DFT results

- pristine copper (111) substrate, surface Cu atom (bonded to 9 Cu, and to P of the adsorbate; 0.1 Å above the adsorbate-free surface's top heavy atom) beside intact adsorbed PF3, at a coverage of 1.14/nm²: r²SCAN+rVV10 shortest Cu-Cu bond distance 2.54 Å, upper end of the Cu–Cu bond-length range 2.55 Å, length of the Cu-P bond to the adsorbed species 2.14 Å